DFT results

Calculations on a vacancy of O in InGaZnO4 in P2/m (with its cations ordered, on the O site with 3 In + 1 Zn neighbours at a mean 2.12 Å, net spin 1 μB at charge +1 and 0 μB at charge 0, in a metastable form at charge 0) with r²SCAN (remark: one charge is never the lowest (negative U); this method missed its lab check) yield a (+1/0) charge transition level above the VBM of 1.46 eV and a (+1/0) charge transition level below the CBM of 0.33 eV.